[PBE+D3(BJ)] MoZrS4 (#8), fixed TiMoS4 cell: density of states N(E) averaged over approximately E_F ± 0.2 eV = 0.510 states/eV per atom